First-principles data

Within the learned potential PET-MAD, at its own relaxed structure and not DFT's, Au1 Mg1 S4 Sc1 Si1 (#14) is found to have a V0 (MLIP-relaxed structure) of 20.44 A^3/atom, a MLIP formation energy (MLIP-relaxed structures) of -1.271 eV atom⁻¹ and a machine-learned force field energy above the hull of competing phases at MLFF-optimised geometries of 69 meV/atom.